DFT results

bare W(110), surface W atom (bonded to 10 W, and to C of the adsorbate; 0.1 Å above the adsorbate-free surface's top heavy atom; one of 4 alike) beside reacted tricarbonyl(1,3-cyclohexadiene)ruthenium (split into C8H8O2Ru (on W) and CO (on W)), coverage 0.88 per nm² by PBEsol ΔSCF on r2SCAN+rVV10 geometries (remark: its lab check passed, but had no case like this; other products may be lower) -> core-level W 4f7/2 binding energy (from the Fermi level, calibrated to one measured line) 31.20 eV, core-level W 4f7/2 binding-energy shift (relative to the substrate's own line) -0.20 eV
bare, unpassivated (110) RuAl, W atom (in Cl4W; bonded to 4 Cl, and to 2 Ru and 2 Al of the surface) of reacted WCl6 (split into Cl4W (on Al and Ru) and 2 × Cl (on Al and Ru)), coverage 1.00 × 10¹⁴ cm⁻² by RPBE ΔSCF on r2SCAN+rVV10 geometries (remark: its lab check passed, but had no case like this; its calibration, in a metal, may not carry over; other products may be lower; less sure for a transition metal in a compound) -> core-level W 4f7/2 binding energy (from the Fermi level, calibrated to one measured line) 32.55 eV
metal-insulator-metal stack (amorphous HfO2, W(110) electrodes, O excess of 6.2 atoms/nm²), W atom (bonded to 3 O at 2.06 to 2.27 Å and 5 W at 2.65 to 3.13 Å; in the electrode's outer plane) in a stack by LAK ΔSCF on r2SCAN geometries (remark: atoms' shifts narrowly missed their lab check; one small model of the interface; the stack has a lower, rebuilt form) -> core-level W 4f7/2 binding energy (from the Fermi level, calibrated to one measured line) 31.67 eV, core-level W 4f binding-energy shift (relative to the mean line inside the electrode) 0.51 eV
bare tetragonal W2N(001), of the β-Mo2N type by r2SCAN ΔSCF on r2SCAN+rVV10 geometries (remark: its lab check passed, but had no case like this; the surface is metastable, as it has a lower form; its calibration, in a metal, may not carry over) -> core-level W 4f7/2 binding energy (interior line, in the bulk, from the Fermi level, calibrated to one measured line) 31.97 eV
metal-insulator-metal stack (amorphous SiO2, W(110) electrodes, O excess of 1.8 atoms/nm²), W atom (bonded to 2 O at 2.04 to 2.25 Å and 7 W at 2.60 to 3.19 Å; in the electrode's outer plane) in a stack by LAK ΔSCF on r2SCAN geometries (remark: atoms' shifts narrowly missed their lab check; one small model of the interface; the stack has a lower, rebuilt form) -> core-level W 4f7/2 binding energy (from the Fermi level, calibrated to one measured line) 31.23 eV, core-level W 4f binding-energy shift (relative to the mean line inside the electrode) 0.05 eV
clean Ru(0001), W atom (bonded to 5 Cl, and to 3 Ru of the surface) of intact adsorbed WCl5, coverage 0.99 × 10¹⁴ cm⁻² by r2SCAN ΔSCF on r2SCAN+rVV10 geometries (remark: its lab check passed, but had no case like this; its calibration, in a metal, may not carry over; at best metastable, as a reacted form is lower; about the mean of a spin-split line; less sure for a transition metal in a compound) -> core-level W 4f7/2 binding energy (from the Fermi level, calibrated to one measured line) 32.11 eV